Computed values

compound; space group; method; result
CsAlF₄; P6̄2m; r2SCAN+rVV10; "density ρ 4.18 g cm⁻³; decomposition energy ΔEd (compound minus competing phases) -15 meV/atom; atomization energy per atom 5.04 eV per atom"
La₄Pt₃Ge₄; C2/m; r²SCAN; "density ρ 9.45 g cm⁻³; atomization energy per atom 5.47 eV per atom; Fermi-level density of states 0.457 per eV per atom"
CuMnWCl6; P3; r2SCAN+U; density ρ 4.00 g cm⁻³
Cs₄AsI; P2₁/m; r2SCAN+rVV10; "density ρ 4.32 g cm⁻³; atomization energy per atom 2.17 eV per atom"